Computed values

Calculations on Ir(CH3)3F3 + Al(CH3)3 → Ir(CH3)4F2 + Al(CH3)2F (gas-phase ligand exchange) with ωB97M-V//ωB97X-D3(BJ) (remark: not checked against measurements; part of the path wasn't followed, so the barrier may be higher; strong spin-orbit coupling is left out) yield a transition-state enthalpy at 298 K (relative to the separated reactants, doublet path) of -75.8 kJ/mol.
Calculations on oxygen atom transfer between IrH(PF3)3 and N2O to give IrH(O)(PF3)3 and N2 in the gas phase with PBE0-D3(BJ)//ωB97X-D3(BJ) (remark: the same calculation in ωB97M-V missed its lab check on activation energies; strong spin-orbit coupling is left out; a far lower saddle may exist) yield a transition-state enthalpy at 298 K (relative to the separated reactants, triplet path, step 1 of 2) of 221.1 kJ/mol.
With PW6B95-D3(BJ)//ωB97X-D3(BJ), we obtain for the gas-phase ligand exchange Ir(CH2CHCHCH2)Cp + AlCl3 → Ir(CH2CHCHCH2)Cl + AlCpCl2 (remark: not checked against measurements) a transition-state enthalpy at 298 K (relative to the separated reactants, singlet path, step 1 of 2) of 9.2 kJ/mol.
With PBE0-D3(BJ)//ωB97X-D3(BJ), we obtain for the gas-phase reaction Hf(CH3)2Cp2 + HOSiH2OSiH2OH → Hf(OSiH2OSiH2OH)(CH3)2Cp + CpH (path: direct proton transfer from the second OH; second reactant: a molecular model of a pair of neighbouring silanols; surface modeled: silica) (remark: not checked against measurements; part of the path wasn't followed, so the barrier may be higher) a transition-state enthalpy at 298 K (relative to the separated reactants, singlet path, step 1 of 2) of 38.2 kJ/mol.
Calculations on the gas-phase oxygen transfer Ru(CH3)Cp(CO) + N2O → RuO(CH3)Cp(CO) + N2 with r2SCAN-D4//ωB97X-D3(BJ) (remark: the same calculation in ωB97M-V missed its lab check on activation energies; one step's saddle wasn't found in DFT; a far lower saddle may exist) yield a transition-state enthalpy at 298 K (relative to the separated reactants, triplet path, step 1 of 2) of 104.2 kJ/mol.
With ωB97M-V//ωB97X-D3(BJ), we obtain for W(CH3)3F3 + Al(CH3)3 → W(CH3)4F2 + Al(CH3)2F (gas-phase ligand exchange) (remark: not checked against measurements) a transition-state enthalpy at 298 K (relative to the separated reactants, singlet path, step 1 of 2) of -49.4 kJ/mol.
With PW6B95-D3(BJ)//ωB97X-D3(BJ), we obtain for the gas-phase ligand exchange NbCp(CO)4 + AlH3 → NbH(CO)4 + AlH2Cp (remark: not checked against measurements) a transition-state enthalpy at 298 K (relative to the separated reactants, singlet path, step 1 of 2) of 47.8 kJ/mol.
With ωB97M-V//ωB97X-D3(BJ), we obtain for ReF6 + AlH3 → ReHF5 + AlH2F (gas-phase ligand exchange) (remark: not checked against measurements; strong spin-orbit coupling is left out) a transition-state enthalpy at 298 K (relative to the separated reactants, doublet path, step 1 of 2) of -4.7 kJ/mol.
With r2SCAN-D4//ωB97X-D3(BJ), we obtain for the gas-phase ligand exchange MoO2I2 + Al(N(CH3)2)3 → MoO2(N(CH3)2)I + Al(N(CH3)2)2I (remark: not checked against measurements) a transition-state enthalpy at 298 K (relative to the separated reactants, singlet path, step 2 of 2) of -91.7 kJ/mol.
Calculations on the gas-phase ligand exchange Al(CH3)2Cl + TiCl4 → Al(CH3)Cl2 + Ti(CH3)Cl3 with PBE0-D3(BJ)//ωB97X-D3(BJ) (remark: not checked against measurements; the saddle lies below the separated products; part of the path wasn't followed, so the barrier may be higher) yield a transition-state enthalpy at 298 K (relative to the separated reactants, singlet path) of -2.5 kJ/mol.
Calculations on the gas-phase ligand exchange Rh(CH2CHCH2)(CO)2 + SiCl(CH3)3 → RhCl(CO)2 + Si(CH2CHCH2)(CH3)3 with PBE0-D3(BJ)//ωB97X-D3(BJ) (remark: not checked against measurements) yield a transition-state enthalpy at 298 K (relative to the separated reactants, singlet path, step 1 of 2) of 106.5 kJ/mol.
Calculations on GaH(CH3)2 + AlH3 → GaH2(CH3) + AlH2(CH3) (gas-phase ligand exchange) with PBE0-D3(BJ)//ωB97X-D3(BJ) (remark: not checked against measurements) yield a transition-state enthalpy at 298 K (relative to the separated reactants, singlet path, step 2 of 2) of -63.8 kJ/mol.
Calculations on the gas-phase protolysis Ru(CH3)Cp(CO)2 + HBr → RuCpBr(CO)2 + CH4 with PBE0-D3(BJ)//ωB97X-D3(BJ) (remark: the same calculation in ωB97M-V missed its lab check on activation energies) yield a transition-state enthalpy at 298 K (relative to the separated reactants, singlet path, step 2 of 2) of 45.6 kJ/mol.
Calculations on the gas-phase ligand exchange Ni(CH2CHCH2)Cp + SiH2I2 → NiCpI + SiH2ICH2CHCH2 with PW6B95-D3(BJ)//ωB97X-D3(BJ) (remark: not checked against measurements; part of the path wasn't followed, so the barrier may be higher) yield a transition-state enthalpy at 298 K (relative to the separated reactants, singlet path, step 1 of 2) of 72.9 kJ/mol.